First-principles data

* MgMnPd6 [I4mm]: PET-OMat-S (machine-learned potential) heat of formation -0.36 eV/atom
* Y2AsTe [R-3m]: DFT-r2SCAN heat of formation -1.78 eV/atom
* AlNb5HfN7 [I4mm]: DFT-PBEsol heat of formation -1.34 eV/atom
* Al2Ag2SeS3 [C2]: DFT-PBEsol heat of formation -0.71 eV/atom
* CaMnIrGe2 [I-4m2]: SevenNet-l3i5 (machine-learned potential) heat of formation -0.51 eV/atom
* AlNiCo [P3m1]: DFT-HSE06 (remark: doubtful: the cell isn't fully relaxed) heat of formation -0.12 eV/atom
* PdCaGe [P2_1/c]: MS0 (remark: doubtful: it includes the strain energy of another functional's geometry) heat of formation -0.82 eV/atom
* Na3SeO4F [I4/mcm]: WC (remark: doubtful: it includes the strain energy of another functional's geometry) heat of formation -1.60 eV/atom
* ZnMnF4 [Pnc2]: r²SCAN+rVV10 (remark: not the ground state) heat of formation -2.77 eV/atom
* AuP3O8 [C2/m]: TPSS heat of formation -1.66 eV/atom
* Ni7Cr [Fm-3m]: DFT-PBEsol heat of formation 0.03 eV/atom
* Zn2Mg3Se2Te3 [Imm2]: AM05 (remark: doubtful: it includes the strain energy of another functional's geometry) heat of formation -0.69 eV/atom
* Ca4Mg2As2BiSb [Cm]: PET-OMAD-S+D3(BJ) (machine-learned potential) heat of formation -0.98 eV/atom
* SnY4Te4 [C2/m]: DFT (LDA) (remark: doubtful: it includes the strain energy of another functional's geometry) heat of formation -1.28 eV/atom
* CaBSbO5 [P3_121]: SevenNet-l3i5 (machine-learned potential) heat of formation -2.05 eV/atom
* V2SnS6 [C2/m], spins ferromagnetic: DFT (LDA) (remark: doubtful: it includes the strain energy of another functional's geometry) heat of formation -0.86 eV/atom
* TiCoY2O6 [R-3]: DFT-PBEsol heat of formation -2.85 eV/atom
* Co2Y2Mg3 [C2/m]: mBEEF (remark: doubtful: it includes the strain energy of another functional's geometry) heat of formation -0.08 eV/atom
* C4H9AsO4S [Pc]: rVV10 heat of formation -0.46 eV/atom
* Hf2ZrTaW4Si4 [Amm2]: DFT-r2SCAN heat of formation -0.41 eV/atom
* Zr2PdAu3Al2 [P3m1]: DFT-HSE06 heat of formation -0.71 eV/atom
* Cu3FeHf4 [Pmmm]: r²SCAN-L (remark: doubtful: it includes the strain energy of another functional's geometry) heat of formation -0.13 eV/atom
* W3Si5C8 [P3m1]: DFT-PBEsol heat of formation 0.18 eV/atom
* UAsSe [I4/mmm]: DFT-r2SCAN heat of formation -1.33 eV/atom
* SbNO2F6 [Cmmm]: SevenNet-l3i5+D3(BJ) (machine-learned potential) (remark: doubtful: it relaxed to a cell whose proportions differ from the given one's by over 8%) heat of formation -1.69 eV/atom
* Al2NiCo [Pmma]: PET-OMat-S (machine-learned potential) heat of formation -0.62 eV/atom
* In4Bi3PS4 [Cm]: PET-OMAD-S (machine-learned potential) heat of formation -0.30 eV/atom
* Ba2GaSn2 [Cmc21]: DFT-PBEsol heat of formation -0.52 eV/atom
* CuRh2Ti3 [P-3m1]: DFT-PBEsol heat of formation -0.53 eV/atom
* Li2CdSiS3Te [Cm]: DFT-r2SCAN heat of formation -1.00 eV/atom
* PtTe2O6F2 [P-3]: rev-vdW-DF2 heat of formation -0.97 eV/atom
* AlCrLa2O6 [P4/mmm]: DFT-r2SCAN (remark: not the ground state) heat of formation -3.37 eV/atom